First-principles data

When cubic barium strontium uranium oxide (Ba2SrUO6) in Fm-3m is calculated with r²SCAN, the energy separation to the next conduction band is 0.79 eV, the hole mass is 1.7 m_e, the hole DOS effective mass is 14 m_e, the effective density of states in the valence band at 300 K is 1.4e+21 cm^-3 and the valence-band separation E_v1 − E_v2 is 0.00 eV.
When rhombohedral cerium zinc fluoride (CeZnF6) in R-3 is calculated with r²SCAN, the energy separation to the next conduction band is 0.20 eV, the hole mass is 3.2 m_e, the hole DOS effective mass is 15 m_e, the effective density of states in the valence band at 300 K is 1.4e+21 cm^-3 and the valence-band separation E_v1 − E_v2 is 0.00 eV.
When rhombohedral sodium lithium lanthanum bromide (NaLi2LaBr6) in R3 is calculated with r2SCAN+rVV10, the energy separation to the next conduction band is 0.04 eV, the hole mass is 4.4 m_e, the hole DOS effective mass is 5.1 m_e, the effective density of states in the valence band at 300 K is 2.9e+20 cm^-3 and the valence-band separation E_v1 − E_v2 is 0.01 eV.
When Li2ScNpO6 in R3 is calculated with r²SCAN, the energy separation to the next conduction band is 0.78 eV, the hole mass is 2.5 m_e, the hole DOS effective mass is 8.4 m_e, the effective density of states in the valence band at 300 K is 6.1e+20 cm^-3 and the valence-band separation E_v1 − E_v2 is 0.22 eV.
When cubic potassium holmium neptunium oxide (K2HoNpO6) in Fm-3m is calculated with r²SCAN, the energy separation to the next conduction band is 0.80 eV, the hole mass is 2.5 m_e, the hole DOS effective mass is 24 m_e, the effective density of states in the valence band at 300 K is 2.9e+21 cm^-3 and the valence-band separation E_v1 − E_v2 is 0.00 eV.
We ran r²SCAN on rhombohedral lithium magnesium neptunium oxide (LiMg2NpO6) in R3 and found that its energy separation to the next conduction band is 0.84 eV, its hole mass is 2.7 m_e, its hole DOS effective mass is 10 m_e, its effective density of states in the valence band at 300 K is 8.4e+20 cm^-3 and its valence-band separation E_v1 − E_v2 is 0.15 eV.
We ran r²SCAN on monoclinic SrCeP2O8 in C2/m and found that its energy separation to the next conduction band is 0.11 eV, its hole mass is 4.3 m_e, its hole DOS effective mass is 6.7 m_e, its effective density of states in the valence band at 300 K is 4.3e+20 cm^-3 and its valence-band separation E_v1 − E_v2 is 0.19 eV.
We ran r²SCAN on CsNaCeF6 in P-31c and found that its energy separation to the next conduction band is 0.00 eV, its hole mass is 21 m_e, its hole DOS effective mass is 16 m_e, its effective density of states in the valence band at 300 K is 1.6e+21 cm^-3 and its valence-band separation E_v1 − E_v2 is 0.00 eV.
We ran r²SCAN on CeZrGe2O8 in I-4m2 and found that its energy separation to the next conduction band is 0.00 eV, its hole mass is 1.7 m_e, its hole DOS effective mass is 9.9 m_e, its effective density of states in the valence band at 300 K is 7.8e+20 cm^-3 and its valence-band separation E_v1 − E_v2 is 0.00 eV.
We ran r²SCAN on monoclinic cerium silver fluoride (CeAgF5) in C2/c and found that its energy separation to the next conduction band is 0.00 eV, its hole mass is 14 m_e, its hole DOS effective mass is 13 m_e, its effective density of states in the valence band at 300 K is 1.1e+21 cm^-3 and its valence-band separation E_v1 − E_v2 is 0.00 eV.
When trigonal calcium lanthanum neptunium oxide (CaLaNpO6) in P-31c is calculated with r²SCAN, the energy separation to the next conduction band is 0.00 eV, the hole mass is 3.2 m_e, the hole DOS effective mass is 3.7 m_e, the effective density of states in the valence band at 300 K is 1.8e+20 cm^-3 and the valence-band separation E_v1 − E_v2 is 0.17 eV.
We ran r²SCAN on tetragonal lithium strontium cerium fluoride (Li2SrCeF8) in I-4 and found that its energy separation to the next conduction band is 0.04 eV, its hole mass is 21 m_e, its hole DOS effective mass is 31 m_e, its effective density of states in the valence band at 300 K is 4.3e+21 cm^-3 and its valence-band separation E_v1 − E_v2 is 0.00 eV.
We ran r²SCAN on rhombohedral sodium lithium lanthanum chloride (NaLi2LaCl6) in R3 and found that its energy separation to the next conduction band is 0.04 eV, its hole mass is 7.4 m_e, its hole DOS effective mass is 9.8 m_e, its effective density of states in the valence band at 300 K is 7.7e+20 cm^-3 and its valence-band separation E_v1 − E_v2 is 0.01 eV.
When monoclinic UO2Br2·3H2O in P21/c is calculated with r2SCAN+rVV10, the energy separation to the next conduction band is 0.00 eV, the hole mass is 42 m_e, the hole DOS effective mass is 20 m_e, the effective density of states in the valence band at 300 K is 2.3e+21 cm^-3 and the valence-band separation E_v1 − E_v2 is 0.00 eV.
When rhombohedral lithium promethium neptunium oxide (Li2PmNpO6) in R-3 is calculated with r²SCAN, the energy separation to the next conduction band is 0.82 eV, the hole mass is 3.3 m_e, the hole DOS effective mass is 12 m_e, the effective density of states in the valence band at 300 K is 1e+21 cm^-3 and the valence-band separation E_v1 − E_v2 is 0.01 eV.
When rhombohedral lithium thallium neptunium oxide (Li2TlNpO6) in R3 is calculated with r²SCAN, the energy separation to the next conduction band is 0.15 eV, the hole mass is 1.8 m_e, the hole DOS effective mass is 5.1 m_e, the effective density of states in the valence band at 300 K is 2.9e+20 cm^-3 and the valence-band separation E_v1 − E_v2 is 0.25 eV.